Simulation summary

TiCr2TaC2 (P63/mmc) | PET-OMat-S (machine-learned potential) | wavenumber of the lowest-lying optical phonon at the Brillouin zone centre (negative if imaginary) -30.17 cm-1
Mn2Pd3Ni (C2/m), ε_[010] = -0.8%, uniaxial | r²SCAN | maximum first-shell Mn–neighbour separation r_max 2.986 Å
Mn2RuGa (P4/mmm) | WC (remark: not the ground state) | magnetic moment 1.15 Bohr magnetons per atom; vs expt.: Mn2RuGa (C1b, F-43m): saturation moment per atom = 0.1 μB (cubic film)
W4S6TeSe (Pm) | vdW-DF2 (remark: doubtful: it includes the strain energy of another functional's geometry) | E_f -0.58 eV/atom
YLuAu6 (Pmm2), +1.5% uniaxial strain along [001] | r²SCAN | maximum first-shell Y–neighbour separation r_max 3.062 Å | average Poisson strain -0.601 %
Li2HgSiSSe3 (P1), P1 site ordering, fraction of unlike pairs = 67% | PET-OMat-S (machine-learned potential) | atomic volume 24.1 Å³/atom
TaAl8 (I4/mmm) | HSE06 | E_f -0.05 eV/atom
U3ReO12 (Im-3m), +2.25% biaxial strain in (110), no Poisson relaxation | HSE06 | largest on-site spin moment 0.264 Bohr magnetons
ZrPdSi (Pnma), ε_biax = +4.5% in the (001) plane | r²SCAN | maximum first-shell Zr–neighbour separation r_max 3.598 Å | ε_⊥ (normal to the (001) plane) -2.865 %
MoWCu2Rh2 (Imm2) | TM | calculated bandgap 0.00 eV
oxygen (O) (Cmcm), input structure: Cmcm, No. 63 | rVV10 | bulk modulus 17 GPa; vs expt.: O2 (solid): bulk modulus = 3.6 GPa (7 K)
V9Cu (Cmmm) | r²SCAN | density of states within about 0.2 eV of the Fermi energy 1.385 states/eV per atom
SnGe3C2 (P3m1) | LAK | calculated bandgap 0.00 eV
CdZnTe2 (R3m), -3% biaxial strain in the (0001) plane | GW (G0W0 from PBE) | calculated E_g^dir 1.616 eV
Rb2NiF5 (P4/mmm), FM | r²SCAN | magnetic moment 0.12 Bohr magnetons per atom
MnFe2CoNi (P4mm) | PBEsol (remark: doubtful) | atomic volume 10.6 Å³/atom